{"compound": "BaCoGa6", "space_group": "P4/mmm", "system": "Ru substituting for Co, 1 in 4", "method": "DFT (PBEsol)", "energy of substitution [eV]": 0.12}